Computed values

zinc-blende GaAs (F-43m), interstitial Fe, charge +1, spin 3/2, about C3v symmetry, nucleus: As with 4 Ga at 2.39 to 2.46 Å, 5.01 Å from the atom with the most spin by HSE06 (remark: the isotropic part lacks core polarization; in a test radical the isotropic part was over 25% off the all-electron value) => smallest-magnitude principal value of the ⁷⁵As hyperfine tensor 4.66 MHz, ⁷⁵As principal hyperfine coupling constant of intermediate magnitude 4.66 MHz, arsenic-75 hyperfine tensor eigenvalue with the largest absolute value 6.81 MHz